{"compound": "pair of neutral Be and Se atoms in vacuum", "system": "lowest-energy electronic solution found, head-on encounter, energy as E_CM", "method": "scalar-relativistic PBE0", "remark": "not checked against measurements", "distance of closest approach (at 1 eV) [Å]": 1.429, "distance of closest approach (at 3 eV) [Å]": 1.361, "distance of closest approach (at 10 eV) [Å]": 1.211, "distance of closest approach (at 30 eV) [Å]": 0.994, "distance of closest approach (at 100 eV) [Å]": 0.715, "distance of closest approach (at 300 eV) [Å]": 0.511}
{"compound": "tetragonal (P42/nmc) ZrO2 with Se on 6.25% of the anion sites", "system": "fully relaxed Zr32O60Se4 supercell", "method": "r2SCAN+rVV10", "remark": "the tetragonal cell is distorted, and is tetragonal only on average", "volume per cation site [Å³]": 36.13}
{"compound": "Al(111)/w-Al0.67Sc0.33N(0001)/Al(111) capacitor in short circuit", "system": "8 cation planes thick, ordered alloy with zigzag chains of the rarer cation, fcc Al strained to fit the film, abrupt single-domain model, with 1/3 N removed for each outermost cation at its top interface, at the bottom electrode", "method": "RPBE on r2SCAN+rVV10 geometries", "remark": "the same calculation in r2SCAN+rVV10 missed its lab check; an electrode reconstructed; includes any change in the interface's bonding", "change in the electron barrier on polarization switching (pointing away from the electrode minus toward it) [eV]": -0.23}
{"compound": "Ni substituting for Si at the asymmetric 104° grain boundary (2 -3 5)/(-1 0 -1) in MnP-type NiSi", "system": "antisites at 1.58 at./nm² in the lowest-energy distribution found", "method": "r2SCAN + Landauer transport", "remark": "this method missed its lab check on pure metals' clean boundaries; may depend on the cell's size; may not be converged", "specific resistance [fΩ m²]": 1.94, "mean electron reflection probability (incident from the (2 -3 5) grain) [%]": 52.0, "mean electron reflection probability (incident from the (-1 0 -1) grain) [%]": 55.6, "Landauer conductance per area [×10¹⁵ S/m²]": 0.2772}
{"compound": "zinc blende GaN co-doped with 16.7% Mg and 16.7% Si on the cation sites", "system": "stress-free, Ga32Mg8Si8N48 SQS supercell, one configuration", "method": "r2SCAN+rVV10", "effective coordination number of N": 3.7, "mean bond length of N [Å]": 1.906}
{"compound": "a free-standing (111) film of 5 cation layers cut from polar orthorhombic (Pca21) Hf0.5Zr0.5O2", "system": "polar axis c, Hf and Zr in alternate planes, in-plane lattice relaxed, with areas as cut, with 1 × (OH⁻ added on the positive face and H⁺ added on the negative face) per 45 Å² cell", "method": "r2SCAN+rVV10", "remark": "not checked against measurements", "mean bond length of O bound to 3 cations (at the polarization's positive face) [Å]": 2.17, "mean Bader charge of O bound to 3 cations (at the polarization's positive face) [e]": -1.32, "mean bond length of O bound to 4 cations (at the polarization's positive face) [Å]": 2.17, "mean Bader charge of O bound to 4 cations (at the polarization's positive face) [e]": -1.34, "mean bond length of OH bound to 2 cations (at the polarization's positive face) [Å]": 2.22, "mean Bader charge of OH bound to 2 cations (at the polarization's positive face) [e]": -0.69}
{"compound": "Rh(111)/Ta(110)/Rh(111) heterostructure (fcc/bcc/fcc, 2 atomic planes of Ta)", "system": "stacking sequence from the bottom, 11:9:11 surface-cell match, coherency strain at most 0.4%, relative azimuthal rotation of close-packed rows between neighbours 5° then 5°, untwinned leads of identical orientation", "method": "DFT-r2SCAN", "remark": "this method missed its lab check; an idealized interface; it has moments that may be an artifact", "work of adhesion (between the Ta and the upper Rh) [J/m²]": 5.69}
{"compound": "w-Al0.75Sc0.25N:B with B at 8.33% of cation sites", "system": "stress-free, Al32Sc12B4N48 SQS supercell, one configuration", "method": "DFT-HSE06", "longitudinal sound speed along c at open circuit [km/s]": 9.36}
{"compound": "threefold-coordinated Ga atom with one dangling bond and three N neighbours, near the interface between Al2O3 and Al0.25Ga0.75N(0001)", "system": "0.9 Å into the Al0.25Ga0.75N from interface 1, the Ga face, (0001), of Al0.25Ga0.75N against Al2O3, total charge 0, reaction: Ga• + NH3 → Ga-NH2 + H", "method": "LC-ωPBE", "remark": "one path at one site in one model; the released atom ends up bonded, not free; not checked against measurements", "energy of the transition state relative to the neutral dangling bond alone and NH3 in the gas [eV]": 2.17, "energy of the final state relative to the neutral dangling bond alone and NH3 in the gas [eV]": 1.73}
{"compound": "surface reaction CHNH_ads → CNH_ads + H_ads on single-crystal Ru(10-15)", "method": "harmonic transition-state theory on r2SCAN+rVV10//rev-vdW-DF2", "remark": "the same calculation in rev-vdW-DF2 missed its lab check on barriers", "log10 of the forward rate constant in s⁻¹ (200 °C)": 12.7, "log10 of the forward rate constant in s⁻¹ (300 °C)": 12.8, "log10 of the forward rate constant in s⁻¹ (400 °C)": 12.9, "log10 of the backward rate constant in s⁻¹ (300 °C, per site at unit coverages)": 6.2}
{"compound": "an isolated pair of neutral H and As atoms", "system": "lowest electronic state found, relative to the separate atoms", "method": "scalar-relativistic MP2", "remark": "not checked against measurements", "interaction energy (1.2 Å apart) [eV]": -1.100, "interaction energy (1.3 Å apart) [eV]": -2.011}
{"compound": "amorphous Si2N2O", "system": "one H2O molecule", "method": "PBE0-D3(BJ) on r2SCAN+rVV10 geometries", "remark": "not checked against measurements; a learned potential made the glass; for the intact gas, which may also react with the glass", "solution energy at the lowest site (from the free gas, negative if bound, median over 5 cells) [eV]": -0.58}
{"compound": "amorphous InGaZnO4 (cooled at 270 K/ps)", "system": "Zn atom (bonded to 5 O; 2.62 Å from the defect) at interstitial H (charge +1; as a hydroxyl; nearest metals Ga at 2.3 Å, In at 2.5 Å, Ga at 2.5 Å, Zn at 2.6 Å and Ga at 2.7 Å)", "method": "HSE06 on r2SCAN geometries", "remark": "such values missed their lab check; a learned potential made the glass", "quadrupole coupling C_Q of ⁶⁷Zn [MHz]": 20.7}
{"compound": "germanium-I", "system": "N at a substitutional site neighboring Al at a substitutional site, using measured cell parameters, net charge 0", "method": "DFT-r2SCAN", "Bader charge of Ge (mean over 3 atoms 2.6 Å from the defect's centre) [e]": 0.36, "Bader charge of Ge (mean over 3 atoms 3.1 Å from the defect's centre) [e]": -0.44, "Bader charge of Ge (mean over 5 atoms 4.0 Å from the defect's centre) [e]": -0.01, "Bader charge of Ge (mean over 2 atoms 4.3 Å from the defect's centre) [e]": -0.01, "Bader charge of Ge (mean over 3 atoms 4.7 Å from the defect's centre) [e]": -0.01}
{"compound": "Al(CH3CH(CH2)CH3)Cl2/CoAl(110) (Al/Co-terminated)", "method": "detailed balance with unit sticking on rev-vdW-DF2", "remark": "this method missed its lab check on binding energies; some starts fell apart, so it may be short-lived", "log10 of the desorption rate constant in s⁻¹ (200 °C)": -3.3, "log10 of the desorption rate constant in s⁻¹ (300 °C)": 0.4, "log10 of the desorption rate constant in s⁻¹ (400 °C)": 3.0}
{"compound": "zinc-blende GeSi", "space_group": "F-43m", "system": "Pt on Ge's site, ordered model, neutral", "method": "r2SCAN + T-matrix", "remark": "not checked against measurements; rough, as its electronic state depends on the k-points; the real, disordered material conducts heat much less well; rough, as an atom is too loosely held to be harmonic", "resonant phonon-scattering frequency [THz]": 0.67}
{"compound": "3C-carborundum", "system": "Mo substitutional on Si, neutral charge state, spin magnetic moment 2 μ_B", "method": "PBEsol (partly with r2SCAN force constants) + T-matrix and Boltzmann transport", "remark": "the same calculation in r2SCAN missed its lab check; leaves out scattering by the defect's spin or reorientation; may not be converged in the phonon mesh; rough, as it's largely extrapolated to long waves; from a small supercell, whose images affect the defect strongly", "lattice thermal conductivity at 300 K (1e21 defects/cm³) [W/(m K)]": 70.1}
{"compound": "the gas-phase dissociative ionization e⁻ + ZnEt(nBu) → Zn(nBu)⁺ + C2H5 + 2 e⁻", "method": "B2GP-PLYP-D3(BJ)//ωB97X-D3(BJ)", "remark": "not checked against measurements", "thermochemical threshold energy at 0 K [eV]": 9.52}
{"compound": "P42/nmc-phase Hf0.5Zr0.5O2 whose cation sites are 3.12% Mg and whose O sites are 1.56% vacant, the vacancies compensating the dopant", "system": "Zr16Hf15MgO63 SQS supercell, one configuration, matched to the polar phase's (001) plane at -3% biaxial strain, own lowest-energy orientation", "method": "DFT-r2SCAN", "remark": "not checked against measurements", "mean optical permittivity": 4.84}
{"compound": "surface reaction Al(N(CH3)2)3(ads) + TiF4(ads) → Al(N(CH3)2)3F(ads) + TiF3(ads) on Al-terminated γ-TiAl(110)", "method": "harmonic transition-state theory on RPBE//rev-vdW-DF2", "log10 of the forward rate constant in s⁻¹ (200 °C, per site at unit coverages)": 0.2, "log10 of the forward rate constant in s⁻¹ (300 °C, per site at unit coverages)": 2.5, "log10 of the forward rate constant in s⁻¹ (400 °C, per site at unit coverages)": 4.2}
{"compound": "amorphous indium gallium zinc oxide with an atomic ratio of In:Ga:Zn = 1:4:1", "system": "Ga atom (bonded to 5 O; 3.74 Å from the defect) at an O vacancy holding one H (charge -1; as H on metal; the missing O was bonded to 3 Ga; nearest metals Ga at 1.5 Å, Ga at 1.6 Å, Ga at 2.1 Å, Ga at 2.7 Å and Ga at 3.4 Å)", "method": "DFT-r2SCAN", "remark": "not checked against measurements; a learned potential made the glass; metals trap two of the electrons, and in HSE06 such forms are almost never as stable as charge +1; without the cell's charged background, about 0.2 eV higher per unit of positive charge; with the core hole its sign may differ", "initial-state Ga 1s binding-energy shift (relative to its element's mean in the defect-free film) [eV]": -0.01, "initial-state Ga 1s binding-energy shift (relative to the same atom without the defect) [eV]": -0.22}
{"compound": "gas-phase reaction Ru(MeCp)2 → Ru(MeCp) + MeCp", "method": "a collision-limit estimate on PBE0-D3(BJ)", "remark": "not checked against measurements", "log10 of an upper bound on the high-pressure rate constant in s⁻¹ (200 °C)": -40.5, "log10 of an upper bound on the high-pressure rate constant in s⁻¹ (300 °C)": -29.6, "log10 of an upper bound on the high-pressure rate constant in s⁻¹ (400 °C)": -22.0}
{"compound": "HfO2 on Al2O3 (both amorphous)", "system": "O vacancy (charge -2; 0.5 Å into the amorphous Al2O3 from the interface; nearest its centre are Al at 1.5 Å, Hf at 2.1 Å and Al at 2.3 Å) in a stack", "method": "PBEsol on HSE06 geometries", "remark": "atoms' shifts narrowly missed their lab check; one small model of the interface", "initial-state Al 2p binding-energy shift caused by the defect (one atom 1.5 Å from the defect's centre) [eV]": -0.53, "initial-state Hf 4f binding-energy shift caused by the defect (one atom 2.1 Å from the defect's centre) [eV]": -0.96, "initial-state Al 2p binding-energy shift caused by the defect (one atom 2.3 Å from the defect's centre) [eV]": -0.35, "initial-state O 1s binding-energy shift caused by the defect (one atom 2.6 Å from the defect's centre, the 3rd highest in value of 3 sorts there) [eV]": -0.42, "initial-state O 1s binding-energy shift caused by the defect (one atom 2.6 Å from the defect's centre, the 2nd highest in value of 3 sorts there) [eV]": -0.09, "initial-state O 1s binding-energy shift caused by the defect (one atom 2.6 Å from the defect's centre, the highest in value of 3 sorts there) [eV]": 0.10}
{"compound": "an isolated pair of neutral Cl and Ag atoms", "system": "lowest electronic state found, head-on collision, by centre-of-mass energy", "method": "scalar-relativistic r2SCAN", "remark": "not checked against measurements", "distance of closest approach (at 1000 eV) [Å]": 0.567, "distance of closest approach (at 3000 eV) [Å]": 0.3861}
{"compound": "low quartz (silicon dioxide)", "system": "N substitutional on O neighboring a Mg substitutional on Si, charge +1, spin 1, about C1 symmetry, nucleus: O with 1 N at 1.25 Å and 1 Si at 1.83 Å, 1.25 Å from the atom with the most spin", "method": "r2SCAN on HSE06 geometries", "quadrupole coupling eQVzz/h of ¹⁷O [MHz]": -10.9, "net spin on the atom (in its Voronoi cell) [electrons]": 0.473}
{"compound": "gas-phase protolysis CuCl + CH3CH(CH3)OH → Cu(CH3CH(CH3)O) + HCl", "method": "collision-limit rate theory on PBE0-D3(BJ)//ωB97X-D3(BJ)", "remark": "the same calculation in ωB97M-V missed its lab check on rates; no saddle was found, and the real rate may be far lower; the pair may be trapped as a complex", "log10 of an upper bound on the rate constant in cm³ molecule⁻¹ s⁻¹ (100 °C, high-pressure limit)": -27.0, "log10 of an upper bound on the rate constant in cm³ molecule⁻¹ s⁻¹ (200 °C, high-pressure limit)": -23.5, "log10 of an upper bound on the rate constant in cm³ molecule⁻¹ s⁻¹ (300 °C, high-pressure limit)": -21.1, "log10 of an upper bound on the rate constant in cm³ molecule⁻¹ s⁻¹ (400 °C, high-pressure limit)": -19.5}
{"compound": "amorphous SiCN:H with a hydrogen content of 39 at.% (simulation cell Si36N22C28H54)", "system": "reaction Si-C + NH3 → Si-NH2 + H-C of one molecule with one Si-C bond, one bond selected for low E_TS, r = 1.92 Å, θ(Si–C–X) = 93°/102°/146°, nearest neighbors of attacked Si: 2 N and 2 C, of leaving C: 1 H and 3 Si", "method": "rev-vdW-DF2 on r2SCAN+rVV10 geometries", "remark": "barely checked against measurements; the glass is a bond-switching model; probably about 0.2 eV too low, to judge by coupled cluster on molecules", "transition-state energy (relative to the free gas and the empty glass) [eV]": 0.87, "activation barrier (from the molecule's lowest state beside the bond) [eV]": 1.32}
{"compound": "amorphous In-Ga-Zn oxide (In:Ga:Zn = 1:1:4)", "system": "In atom (with a share of the trapped electrons; neighbours O at 2.10, 2.11, 2.13 and 2.25 Å; nearest metal Zn at 2.63 Å; 2.04 Å from the defect) at an O vacancy holding one H (charge -1; as H on metal; the missing O was bonded to 1 In and 3 Zn; nearest metals Zn at 1.6 Å, Zn at 1.8 Å, In at 2.0 Å, Zn at 2.1 Å and Zn at 3.5 Å)", "method": "DFT-r2SCAN", "remark": "a learned potential made the glass; it may ionize in a larger cell; metals trap two of the electrons, and in HSE06 such forms are almost never as stable as charge +1", "gain of s electrons in the atom's sphere (relative to the same atom without the defect)": 0.08}
{"compound": "H_i defect in amorphous In-Ga-Zn oxide, cation ratio In:Ga:Zn = 2:2:1", "system": "N = 168 atoms, sample 3", "method": "r2SCAN + transition-state theory", "remark": "a learned potential made the glass; the activation energy is too high, to judge by measurements", "log10 of the defect's diffusivity in cm²/s (at 300 °C, Fermi level at the conduction band minimum, with trapping at charge -1)": -12.4, "log10 of the defect's diffusivity in cm²/s (at 400 °C, Fermi level at the conduction band minimum, with trapping at charge -1)": -10.8}
{"compound": "polar o-Hf0.5Zr0.5O2 with 6.25% of the cations replaced by La and 1.56% of the O sites left vacant as compensation", "system": "0% biaxially strained (111) film, disorder represented by a single Hf15Zr15La2O63 SQS, concerted polarization flip via Pbcm as the oxygens pass between cations from one side of their plane to the other", "method": "DFT-r2SCAN", "remark": "not checked against measurements", "switching barrier [meV per formula unit]": 147.7, "energy of the reversed state relative to the start, with the dopants left in place [meV per formula unit]": 6.0, "spontaneous polarization (half the charge switched along c) [μC/cm²]": 66.7}
{"compound": "the reaction CH3CH(CH3)OH* → CH3C(CH3)OH* + H* on Co(0001)", "method": "r2SCAN+rVV10//rev-vdW-DF2", "remark": "not checked against measurements", "reaction energy (each species adsorbed separately) [eV]": 0.30}
{"compound": "wurtzite AlN with Lu on 8.33% of the cation sites", "system": "(0001) film at -1% biaxial strain, one quasi-random Al44Lu4N48 cell", "method": "DFT-PBEsol", "remark": "the same calculation in r2SCAN+rVV10 missed its lab check", "optical permittivity perpendicular to c": 4.78, "optical permittivity along c": 5.02}